Simulation summary

## alpha-Al₂O₃ (space group #167), Pt_Al, charge 0, spin 1/2, about C1 symmetry, nucleus: O with 3 Al at 1.80 to 1.92 Å and 1 Pt at 2.14 Å, 2.14 Å from the atom with the most spin
HSE06 results
smallest-magnitude principal value of the ¹⁷O hyperfine tensor: -76.2 MHz
¹⁷O A-tensor eigenvalue of intermediate magnitude: -76.3 MHz
oxygen-17 hyperfine interaction tensor eigenvalue farthest from zero: -150 MHz
A_iso^core(¹⁷O): 19.1 MHz

## alpha-quartz SiO2 (space group P3221), Zr on Si's site next to interstitial Cu, charge 0, spin 1/2, about C1 symmetry, nucleus: O with 1 Si at 1.59 Å and 1 Zr at 2.00 Å, 2.44 Å from the atom with the most spin
HSE06 results
remark: this charge is never the stable one
smallest-magnitude principal value of the ¹⁷O hyperfine tensor: -28.5 MHz
¹⁷O A-tensor eigenvalue of intermediate magnitude: -29.1 MHz
oxygen-17 hyperfine interaction tensor eigenvalue farthest from zero: -74.5 MHz
A_iso^core(¹⁷O): 12.0 MHz

## orthorhombic HfO₂ (space group #29), In_Hf, charge -2, spin 1/2, about C1 symmetry, nucleus: O with 2 Hf at 1.97 to 2.06 Å and 1 In at 2.29 Å, 2.29 Å from the atom with the most spin
HSE06 results
remark: this charge is never the stable one; the electron may be partly the host's own
smallest-magnitude principal value of the ¹⁷O hyperfine tensor: -53.3 MHz
¹⁷O A-tensor eigenvalue of intermediate magnitude: -53.7 MHz
oxygen-17 hyperfine interaction tensor eigenvalue farthest from zero: -70.0 MHz
A_iso^core(¹⁷O): 3.44 MHz

## monoclinic ZrO₂, Al_Zr-Hf_Zr, charge 0, spin 1/2, about C1 symmetry, nucleus: O with 1 Al at 1.85 Å and 2 Zr at 2.04 to 2.16 Å, 2.68 Å from the atom with the most spin
HSE06 results
remark: a lower, rearranged state exists
smallest-magnitude principal value of the ¹⁷O hyperfine tensor: -0.62 MHz
¹⁷O A-tensor eigenvalue of intermediate magnitude: -0.69 MHz
oxygen-17 hyperfine interaction tensor eigenvalue farthest from zero: -16.4 MHz
A_iso^core(¹⁷O): 4.17 MHz